First-principles data

formula  space group  system  method  result
chalcopyrite MgSnP$_{2}$  -  temperature: 300  r²SCAN+rVV10  lattice thermal conductivity in its best direction at 300 K by the Boltzmann equation in r2SCAN 20.36 W/(m K); mean lattice thermal conductivity with one isotope of each element at 300 K by the Boltzmann equation in r2SCAN 19.73 W/(m K); share of the heat-carrying phonons' scattering that is by four-phonon collisions in r2SCAN with dispersion forces at 300 K 8.0 %; free path beyond which half of the heat is carried at 300 K by the Boltzmann equation in r2SCAN 238.6 nm; lattice thermal conductivity along a at 300 K by the Boltzmann equation in r2SCAN 17.86 W/(m K); lattice thermal conductivity along b at 300 K by the Boltzmann equation in r2SCAN 17.86 W/(m K)
scandium sesquisulfide  #12  temperature: 300  r2SCAN  lattice thermal conductivity in its best direction at 300 K by the Boltzmann equation in r2SCAN 7.36 W/(m K); mean lattice thermal conductivity with one isotope of each element at 300 K by the Boltzmann equation in r2SCAN 4.65 W/(m K); share of the heat-carrying phonons' scattering that is by four-phonon collisions at 300 K by the Boltzmann equation in r2SCAN 5.1 %; free path beyond which half of the heat is carried at 300 K by the Boltzmann equation in r2SCAN 33.4 nm; lattice thermal conductivity along a at 300 K by the Boltzmann equation in r2SCAN 2.83 W/(m K); lattice thermal conductivity along b at 300 K by the Boltzmann equation in r2SCAN 7.36 W/(m K)
Be4GeTe5  P3m1  temperature: 300  r²SCAN+rVV10  lattice thermal conductivity in its best direction at 300 K by the Boltzmann equation in r2SCAN 17.73 W/(m K); mean lattice thermal conductivity with one isotope of each element at 300 K by the Boltzmann equation in r2SCAN 15.43 W/(m K); share of the heat-carrying phonons' scattering that is by four-phonon collisions at 300 K by the Boltzmann equation in r2SCAN 11.7 %; free path beyond which half of the heat is carried at 300 K by the Boltzmann equation in r2SCAN 52.7 nm; lattice thermal conductivity along a at 300 K by the Boltzmann equation in r2SCAN 17.73 W/(m K); lattice thermal conductivity along b at 300 K by the Boltzmann equation in r2SCAN 17.73 W/(m K)
ZnPtTeO$_{6}$  #102  temperature: 300  r2SCAN  lattice thermal conductivity in its best direction at 300 K by the Boltzmann equation in r2SCAN 19.81 W/(m K); mean lattice thermal conductivity with one isotope of each element at 300 K by the Boltzmann equation in r2SCAN 17.91 W/(m K); share of the heat-carrying phonons' scattering that is by four-phonon collisions at 300 K by the Boltzmann equation in r2SCAN 7.7 %; free path beyond which half of the heat is carried at 300 K by the Boltzmann equation in r2SCAN 66.0 nm; lattice thermal conductivity along a at 300 K by the Boltzmann equation in r2SCAN 16.32 W/(m K); lattice thermal conductivity along b at 300 K by the Boltzmann equation in r2SCAN 16.32 W/(m K)
ZnAu2O4  C2/m  temperature: 300  r2SCAN  lattice thermal conductivity in its best direction at 300 K by the Boltzmann equation in r2SCAN 12.95 W/(m K); mean lattice thermal conductivity with one isotope of each element at 300 K by the Boltzmann equation in r2SCAN 11.02 W/(m K); share of the heat-carrying phonons' scattering that is by four-phonon collisions at 300 K by the Boltzmann equation in r2SCAN 8.0 %; free path beyond which half of the heat is carried at 300 K by the Boltzmann equation in r2SCAN 63.8 nm; lattice thermal conductivity along a at 300 K by the Boltzmann equation in r2SCAN 8.87 W/(m K); lattice thermal conductivity along b at 300 K by the Boltzmann equation in r2SCAN 12.95 W/(m K)
Mg$_{2}$ZnO$_{3}$  #71  temperature: 300, grain: 20  r2SCAN  lattice thermal conductivity in its best direction at 300 K by the Boltzmann equation in r2SCAN 19.81 W/(m K); mean lattice thermal conductivity with one isotope of each element at 300 K by the Boltzmann equation in r2SCAN 17.72 W/(m K); share of the heat-carrying phonons' scattering that is by four-phonon collisions at 300 K by the Boltzmann equation in r2SCAN 10.6 %; free path beyond which half of the heat is carried at 300 K by the Boltzmann equation in r2SCAN 209.4 nm; lattice thermal conductivity along a at 300 K by the Boltzmann equation in r2SCAN 19.81 W/(m K); lattice thermal conductivity along b at 300 K by the Boltzmann equation in r2SCAN 16.34 W/(m K)
CsSnBi  #62  temperature: 300  r2SCAN  lattice thermal conductivity in its best direction at 300 K by the Boltzmann equation in r2SCAN 0.16 W/(m K); mean lattice thermal conductivity with one isotope of each element at 300 K by the Boltzmann equation in r2SCAN 0.14 W/(m K); share of the heat-carrying phonons' scattering that is by four-phonon collisions at 300 K by the Boltzmann equation in r2SCAN 16.8 %; free path beyond which half of the heat is carried at 300 K by the Boltzmann equation in r2SCAN 10.4 nm; lattice thermal conductivity along a at 300 K by the Boltzmann equation in r2SCAN 0.12 W/(m K); lattice thermal conductivity along b at 300 K by the Boltzmann equation in r2SCAN 0.16 W/(m K)
HfGeO4  I41/a  temperature: 300  r2SCAN  lattice thermal conductivity in its best direction at 300 K by the Boltzmann equation in r2SCAN 13.70 W/(m K); mean lattice thermal conductivity with one isotope of each element at 300 K by the Boltzmann equation in r2SCAN 12.46 W/(m K); share of the heat-carrying phonons' scattering that is by four-phonon collisions at 300 K by the Boltzmann equation in r2SCAN 2.1 %; free path beyond which half of the heat is carried at 300 K by the Boltzmann equation in r2SCAN 56.6 nm; lattice thermal conductivity along a at 300 K by the Boltzmann equation in r2SCAN 13.70 W/(m K); lattice thermal conductivity along b at 300 K by the Boltzmann equation in r2SCAN 13.70 W/(m K)